Calculated properties

bare NiSi(010), in the setting Pnma, whose b is the shortest axis, recoil ejection of Si from the surface, kick along the outward normal to the Si atom, which has 4 Si-Ni and 1 Si-Si bonds to the surface and lies 0.01 Å below the highest atom, 1.13 nm² cell at 0 K, one trajectory after a recoil of 7.208 eV by r2SCAN molecular dynamics -> m(Si) within the atomic spheres at t = 7.75 fs 0.00 μ_B, m(Si) within the atomic spheres at t = 15.96 fs 0.00 μ_B, m(Si) within the atomic spheres at t = 23.47 fs 0.00 μ_B, m(Si) within the atomic spheres at t = 33.77 fs 0.18 μ_B, m(Si) within the atomic spheres at t = 45.98 fs 0.39 μ_B, m(Si) within the atomic spheres at t = 60.39 fs 0.50 μ_B